Calculated properties

Formula, Case, Theory, Remark, Result
"ABC-type thermal ALD of Ir on Ir(111) (A = Ir(acac)3, B = CH₃CH₂I, C = H₂)", "doses: 10 Pa for 2 s then 100 Pa for 10 s then 100 Pa for 10 s, with 5 s purges, acac: acetylacetonate", a mean-field microkinetic model on optB88-vdW//rev-vdW-DF2 (worse than guessing on published processes), "this model missed its lab check; the model has no sink for the precursor's carbon, so any that stays limits growth; no growth of Ir, with solid C favoured; that may be false, as this functional puts deposition too far uphill", net Ir atom uptake per ALD cycle at 100 °C 0.00 atoms/nm²; net Ir atom uptake per ALD cycle at 200 °C 0.11 atoms/nm²
"thermal IrSi ALD on IrSi(011) (Si termination, b < a < c) with IrCl₃ precursor followed by SiH₃N(CH₃)₂ co-reactant", "doses: 10 Pa for 2 s then 100 Pa for 10 s, with 5 s purges", a mean-field microkinetic model on optB88-vdW//rev-vdW-DF2 (worse than guessing on published processes), "this model missed its lab check; growth from the precursor alone may be false; some by-products' volatility is assumed; saturation is unsure, as dense layers rebuild the surface; unlimited, CVD-like growth from an endless supply of gas, off the film's composition", net Ir atom uptake per ALD cycle at 400 °C 1900 atoms/nm²; net Si atom uptake per ALD cycle at 400 °C 3100 atoms/nm²